DFT results

We ran transition-state theory on PBEsol with r2SCAN+rVV10's prefactor on Ir/graphene (single adatom) at 3% biaxial tension (remark: the same calculation in r2SCAN+rVV10 missed its lab check on barriers) and found that its single-path hopping rate in the most favourable direction at 25 °C is 1.1e+09 s⁻¹, its single-path hopping rate in the most favourable direction at 100 °C is 4.5e+09 s⁻¹, its single-path hopping rate in the most favourable direction at 250 °C is 2.2e+10 s⁻¹ and its single-path hopping rate in the most favourable direction at 400 °C is 5.2e+10 s⁻¹.
When an isolated N adatom on Nb(110) is calculated with transition-state theory on PBEsol with r2SCAN+rVV10's prefactor (remark: the same calculation in r2SCAN+rVV10 missed its lab check on barriers), the single-path hopping rate in the most favourable direction at 25 °C is 1.1e-09 s⁻¹, the single-path hopping rate in the most favourable direction at 100 °C is 2.6e-05 s⁻¹, the single-path hopping rate in the most favourable direction at 250 °C is 2.6 s⁻¹ and the single-path hopping rate in the most favourable direction at 400 °C is 1600 s⁻¹.
We ran transition-state theory on PBEsol on a single Fe adatom on the clean (0001) surface of α-quartz SiO2, reconstructed into siloxane bridges (remark: the same calculation in r2SCAN+rVV10 missed its lab check on barriers; the prefactor is assumed, and may be tenfold off) and found that its single-path hopping rate in the most favourable direction at 25 °C is 8.3e+10 s⁻¹ and its single-path hopping rate in the most favourable direction at 100 °C is 2.5e+11 s⁻¹.
We ran transition-state theory on PBEsol on a single Mg adatom on Ru(10-10) (remark: the same calculation in r2SCAN+rVV10 missed its lab check on barriers; only a scale, as the barrier is under 3 kT) and found that its single-path hopping rate in the most favourable direction at 250 °C is 3.2e+11 s⁻¹ and its single-path hopping rate in the most favourable direction at 400 °C is 5.8e+11 s⁻¹.
We ran transition-state theory on RPBE with r2SCAN+rVV10's prefactor on an individual Ag adatom on Mo(110) at +3% (tensile) in-plane biaxial strain (remark: not checked against measurements; only a scale, as the barrier is under 3 kT) and found that its single-path hopping rate in the most favourable direction at 400 °C is 5.2e+10 s⁻¹.
We ran transition-state theory on r2SCAN+rVV10 on an individual tin atom on otherwise adsorbate-free silicon (100) with rows of buckled dimers forming a p(2×2) structure (remark: this method missed its lab check on barriers; the search for paths was incomplete; assumes that the spin changes freely along the path) and found that its single-path hopping rate in the most favourable direction at 25 °C is 73000 s⁻¹, its single-path hopping rate in the most favourable direction at 100 °C is 2.4e+06 s⁻¹, its single-path hopping rate in the most favourable direction at 250 °C is 1.2e+08 s⁻¹ and its single-path hopping rate in the most favourable direction at 400 °C is 1.1e+09 s⁻¹.
We ran transition-state theory on PBEsol on an individual Al adatom on Pt(111) at +1.5% (tensile) in-plane biaxial strain (remark: not checked against measurements) and found that its single-path hopping rate in the most favourable direction at 25 °C is 2.2e+08 s⁻¹, its single-path hopping rate in the most favourable direction at 100 °C is 1.7e+09 s⁻¹, its single-path hopping rate in the most favourable direction at 250 °C is 1.6e+10 s⁻¹ and its single-path hopping rate in the most favourable direction at 400 °C is 5.8e+10 s⁻¹.
We ran transition-state theory on HSE06//r2SCAN+rVV10 with r2SCAN+rVV10's prefactor on a single Pb atom adsorbed on monolayer 1T-PtS2 (remark: the same calculation in r2SCAN+rVV10 missed its lab check on barriers; the program warned about an electronic state; may depend on the cell and k-mesh; assumes that the spin changes freely along the path) and found that its single-path hopping rate in the most favourable direction at 25 °C is 2e+09 s⁻¹, its single-path hopping rate in the most favourable direction at 100 °C is 7.8e+09 s⁻¹ and its single-path hopping rate in the most favourable direction at 250 °C is 3.7e+10 s⁻¹.
When an isolated Ru adatom on Ir(111) covered with 0.25 ML of C is calculated with transition-state theory on PBEsol (remark: not checked against measurements; the added element's arrangement is assumed; the prefactor is assumed, and may be tenfold off), the single-path hopping rate in the most favourable direction at 25 °C is 2.7e-14 s⁻¹, the single-path hopping rate in the most favourable direction at 100 °C is 6.6e-09 s⁻¹, the single-path hopping rate in the most favourable direction at 250 °C is 0.010 s⁻¹ and the single-path hopping rate in the most favourable direction at 400 °C is 29 s⁻¹.
We ran transition-state theory on r2SCAN+rVV10 on a single Ag adatom on hydroxylated α-Al2O3(0001), with 15.3 bridging OH per nm² (remark: this method missed its lab check on barriers) and found that its single-path hopping rate in the most favourable direction at 25 °C is 5.1e+08 s⁻¹, its single-path hopping rate in the most favourable direction at 100 °C is 2.2e+09 s⁻¹, its single-path hopping rate in the most favourable direction at 250 °C is 1.1e+10 s⁻¹ and its single-path hopping rate in the most favourable direction at 400 °C is 2.8e+10 s⁻¹.
When a single B adatom on Rh(110) is calculated with transition-state theory on PBEsol (remark: the same calculation in r2SCAN+rVV10 missed its lab check on barriers), the single-path hopping rate in the most favourable direction at 25 °C is 3.4e+06 s⁻¹, the single-path hopping rate in the most favourable direction at 100 °C is 6.9e+07 s⁻¹, the single-path hopping rate in the most favourable direction at 250 °C is 2.2e+09 s⁻¹ and the single-path hopping rate in the most favourable direction at 400 °C is 1.5e+10 s⁻¹.
When a single Ga adatom on a MoS2 monolayer is calculated with transition-state theory on r2SCAN+rVV10 (remark: this method missed its lab check on barriers; the program warned about an electronic state; may depend on the cell and k-mesh), the single-path hopping rate in the most favourable direction at 25 °C is 7.6e+09 s⁻¹, the single-path hopping rate in the most favourable direction at 100 °C is 2.9e+10 s⁻¹ and the single-path hopping rate in the most favourable direction at 250 °C is 1.3e+11 s⁻¹.
When one adsorbed Hf atom on the bare (100) surface of TaC is calculated with transition-state theory on rev-vdW-DF2 with r2SCAN+rVV10's prefactor (remark: the same calculation in r2SCAN+rVV10 missed its lab check on barriers; only a scale, as the barrier is under 3 kT), the single-path hopping rate in the most favourable direction at 250 °C is 6.5e+10 s⁻¹ and the single-path hopping rate in the most favourable direction at 400 °C is 1.2e+11 s⁻¹.
We ran transition-state theory on PBEsol with r2SCAN+rVV10's prefactor on one Co adatom on the Ta(110) surface biaxially compressed by 3% (remark: not checked against measurements; functionals disagree on its spin) and found that its single-path hopping rate in the most favourable direction at 25 °C is 4500 s⁻¹, its single-path hopping rate in the most favourable direction at 100 °C is 260000 s⁻¹, its single-path hopping rate in the most favourable direction at 250 °C is 2.6e+07 s⁻¹ and its single-path hopping rate in the most favourable direction at 400 °C is 3.3e+08 s⁻¹.
When a single Mn adatom on TiN(111), with a full layer of O in the places of the next N is calculated with transition-state theory on RPBE with r2SCAN+rVV10's prefactor (remark: the same calculation in r2SCAN+rVV10 missed its lab check on barriers; an idealized termination), the single-path hopping rate in the most favourable direction at 25 °C is 1.3e+06 s⁻¹, the single-path hopping rate in the most favourable direction at 100 °C is 3e+07 s⁻¹, the single-path hopping rate in the most favourable direction at 250 °C is 1.1e+09 s⁻¹ and the single-path hopping rate in the most favourable direction at 400 °C is 8e+09 s⁻¹.
We ran transition-state theory on RPBE with r2SCAN+rVV10's prefactor on one adsorbed S atom on the bare (100) surface of ZrN (remark: the same calculation in r2SCAN+rVV10 missed its lab check on barriers; the program warned about an electronic state) and found that its single-path hopping rate in the most favourable direction at 25 °C is 6.6e+10 s⁻¹ and its single-path hopping rate in the most favourable direction at 100 °C is 1.6e+11 s⁻¹.
We ran transition-state theory on rev-vdW-DF2 with r2SCAN+rVV10's prefactor on an isolated Pd adatom on clean m-ZrO2(-111) (remark: the same calculation in r2SCAN+rVV10 missed its lab check on barriers) and found that its single-path hopping rate in the most favourable direction at 25 °C is 6600 s⁻¹, its single-path hopping rate in the most favourable direction at 100 °C is 370000 s⁻¹, its single-path hopping rate in the most favourable direction at 250 °C is 3.7e+07 s⁻¹ and its single-path hopping rate in the most favourable direction at 400 °C is 4.8e+08 s⁻¹.
We ran transition-state theory on r2SCAN+rVV10 with rev-vdW-DF2's prefactor on a single Ge atom adsorbed on the distorted bare (100) surface of cubic TaN (remark: this method missed its lab check on barriers; the slab's magnetism may be an artefact; a soft, vacancy-free slab, unlike the real crystal) and found that its single-path hopping rate in the most favourable direction at 25 °C is 1.5e-05 s⁻¹, its single-path hopping rate in the most favourable direction at 100 °C is 0.043 s⁻¹, its single-path hopping rate in the most favourable direction at 250 °C is 370 s⁻¹ and its single-path hopping rate in the most favourable direction at 400 °C is 57000 s⁻¹.
We ran transition-state theory on PBEsol on an isolated Co adatom on Al(111) with 25% Mo in the top layer (remark: not checked against measurements; the adatom is metastable, as it's lower once it enters or rearranges the surface; the adatom is partly embedded, or the surface buckles under it; functionals disagree on its spin; the added element's arrangement is assumed) and found that its single-path hopping rate in the most favourable direction at 25 °C is 2.9e-10 s⁻¹, its single-path hopping rate in the most favourable direction at 100 °C is 8.9e-06 s⁻¹, its single-path hopping rate in the most favourable direction at 250 °C is 1.2 s⁻¹ and its single-path hopping rate in the most favourable direction at 400 °C is 790 s⁻¹.
When an individual W adatom on Au(111) at +1.5% (tensile) in-plane biaxial strain is calculated with transition-state theory on PBEsol with r2SCAN+rVV10's prefactor (remark: not checked against measurements; the adatom is metastable, as it's lower once it enters or rearranges the surface; only a scale, as the barrier is under 3 kT), the single-path hopping rate in the most favourable direction at 400 °C is 2.2e+11 s⁻¹.
We ran transition-state theory on HSE06//r2SCAN+rVV10 with r2SCAN+rVV10's prefactor on one adsorbed Pb atom on the bare (10-10) surface of GaN (remark: the same calculation in r2SCAN+rVV10 missed its lab check on barriers; assumes that the spin changes freely along the path; the prefactor is assumed, and may be tenfold off) and found that its single-path hopping rate in the most favourable direction at 25 °C is 2800 s⁻¹, its single-path hopping rate in the most favourable direction at 100 °C is 170000 s⁻¹, its single-path hopping rate in the most favourable direction at 250 °C is 1.8e+07 s⁻¹ and its single-path hopping rate in the most favourable direction at 400 °C is 2.4e+08 s⁻¹.
We ran transition-state theory on PBEsol with r2SCAN+rVV10's prefactor on a single Pd adatom on a WSe2 monolayer (remark: the same calculation in r2SCAN+rVV10 missed its lab check on barriers) and found that its single-path hopping rate in the most favourable direction at 25 °C is 310000 s⁻¹, its single-path hopping rate in the most favourable direction at 100 °C is 8.7e+06 s⁻¹, its single-path hopping rate in the most favourable direction at 250 °C is 3.8e+08 s⁻¹ and its single-path hopping rate in the most favourable direction at 400 °C is 3.1e+09 s⁻¹.
We ran transition-state theory on RPBE with PBEsol's prefactor on an isolated Rh adatom on Pd(100) (remark: the same calculation in r2SCAN+rVV10 missed its lab check on barriers; the slab's magnetism may be an artefact) and found that its single-path hopping rate in the most favourable direction at 25 °C is 0.00072 s⁻¹, its single-path hopping rate in the most favourable direction at 100 °C is 1.0 s⁻¹, its single-path hopping rate in the most favourable direction at 250 °C is 3900 s⁻¹ and its single-path hopping rate in the most favourable direction at 400 °C is 380000 s⁻¹.
When a single Fe atom adsorbed on monolayer 1T-PtSe2 is calculated with transition-state theory on r2SCAN+rVV10 (remark: this method missed its lab check on barriers; may depend on the cell and k-mesh), the single-path hopping rate in the most favourable direction at 25 °C is 120000 s⁻¹, the single-path hopping rate in the most favourable direction at 100 °C is 3.7e+06 s⁻¹, the single-path hopping rate in the most favourable direction at 250 °C is 1.9e+08 s⁻¹ and the single-path hopping rate in the most favourable direction at 400 °C is 1.7e+09 s⁻¹.
We ran transition-state theory on rev-vdW-DF2 with r2SCAN+rVV10's prefactor on a lone Ta adatom on W-terminated WC(0001) with nothing else adsorbed (remark: the same calculation in r2SCAN+rVV10 missed its lab check on barriers) and found that its single-path hopping rate in the most favourable direction at 25 °C is 570000 s⁻¹, its single-path hopping rate in the most favourable direction at 100 °C is 1.2e+07 s⁻¹, its single-path hopping rate in the most favourable direction at 250 °C is 3.9e+08 s⁻¹ and its single-path hopping rate in the most favourable direction at 400 °C is 2.7e+09 s⁻¹.
When a single P adatom on Hf(0001) is calculated with transition-state theory on PBEsol (remark: the same calculation in r2SCAN+rVV10 missed its lab check on barriers), the single-path hopping rate in the most favourable direction at 25 °C is 7e+10 s⁻¹ and the single-path hopping rate in the most favourable direction at 100 °C is 1.6e+11 s⁻¹.